Computed values

When monoclinic ClI2In2Na in C2/c is calculated with HSE06 (remark: doubtful: it includes the strain energy of another functional's geometry), the mixing enthalpy with respect to Immm NaIn2I3 and Immm NaIn2Cl3 is -6.700 meV/atom.